Calculated properties

formula; symmetry; case; functional; electronic density of states near the Fermi level (within about 0.4 eV) [states/eV per atom]
Ir3Pt; I4/mmm; neutral interstitial C, 32 atoms per supercell; optB86b-vdW; 1.099
Ti2Ni; Fd-3m; -; r²SCAN+rVV10; 1.224
Zr2Si; I4/mcm; Re substituting for Si, 25% Re; HSEsol; 0.590
CaIn5O8; F-43m; substitutional Sn on the In site (4-fold site), 1 out of 20; HSE06; 0.071